ordered Hg$_{0.5}$Zn$_{0.5}$S$_{0.25}$Te$_{0.75}$ (Cm, #8), (010) slab, t$_{film}$ = 6.5 Å by HSE06 -> calculated lowest direct bandgap 2.170 eV